First-principles data

formula	case	theory	interatomic F-C distance in the activated complex (bond cleaved by the reaction) [angstrom]	lower limit of the imaginary vibrational frequency at the transition state [cm^-1]
bare tetragonal SrTiO3(001), SrO-ended	etch step CF4(g) → CF3 (on 1 O and 1 Sr) + F (on 4 Sr and 1 Ti), with the surface's Ti-O, Sr-O and Sr-O parted (CF4 breaking its C-F bond), 1.21 nm² cell	r²SCAN+rVV10	1.43	378